* wurtzite ZnO, K-on-Zn substitution, charge 0, spin 1/2, about Cs symmetry, nucleus: O with 4 Zn at 1.93 to 1.99 Å, 2.85 Å from the atom with the most spin, mean of 2 alike: r²SCAN on HSE06 geometries electric quadrupole interaction constant eQV_zz/h of O-17 -0.65 MHz, atomic spin population (Voronoi partitioning) 0.046 electrons